{"formula": "TiNbRu2", "sg": "P4/mmm", "case": "(110)-oriented surface, thickness t = 8.6 Å", "xc": "PBEsol", "surface energy [J/m2]": 2.54}
{"formula": "TiCoNi2Si2", "sg": "Pmc21", "case": "(010)-oriented surface, thickness t = 6.8 Å", "xc": "PET-OMat-S (machine-learned potential)", "surface energy [J/m2]": 2.09}
{"formula": "WC-type vanadium(III) nitride", "case": "(11-20)-oriented surface, thickness t = 4.1 Å", "xc": "PBEsol", "remark": "doubtful: it includes the strain energy of another functional's geometry", "surface energy [J/m2]": 3.56}
{"formula": "CoAl", "sg": "R-3m", "case": "(11-20) surface, 6.7 Å film", "xc": "PBEsol", "surface energy [J/m2]": 2.12}
{"formula": "NiPdSi", "sg": "F-43m", "case": "(110)-oriented surface, thickness t = 7.8 Å", "xc": "PBEsol", "remark": "doubtful: it includes the strain energy of another functional's geometry", "surface energy [J/m2]": 1.58}
{"formula": "TiTaGeSi3", "sg": "C2", "case": "(100) surface, 4.2 Å film", "xc": "MACE-MPA-0 (machine-learned potential)", "surface energy [J/m2]": 1.48}
{"formula": "SiTiN2", "sg": "R-3m", "case": "(11-20)-oriented surface, thickness t = 6.9 Å", "xc": "SevenNet-l3i5 (machine-learned potential)", "surface energy [J/m2]": 2.17}
{"formula": "MoFeP", "sg": "Pnma", "case": "(010)-oriented surface, thickness t = 3.6 Å", "xc": "PBEsol", "remark": "doubtful", "surface energy [J/m2]": 2.91}
{"formula": "sodium zinc antimonide", "sg": "P4/nmm", "case": "(100)-oriented surface, thickness t = 8.8 Å", "xc": "PET-OMat-S (machine-learned potential)", "surface energy [J/m2]": 0.30}
{"formula": "Pt2GeSi", "sg": "Pmma", "case": "(100)-oriented surface, thickness t = 7.4 Å", "xc": "PET-MAD-S 1.6 (machine-learned potential)", "surface energy [J/m2]": 0.65}
{"formula": "MgZnF4", "sg": "Cmmm", "case": "(100)-oriented surface, thickness t = 10.1 Å", "xc": "PBE", "surface energy [J/m2]": 0.48}
{"formula": "InGaSb2", "sg": "Cm", "case": "(010) surface, 5.7 Å film", "xc": "PBE+D4", "remark": "doubtful: it includes the strain energy of another functional's geometry", "surface energy [J/m2]": 0.46}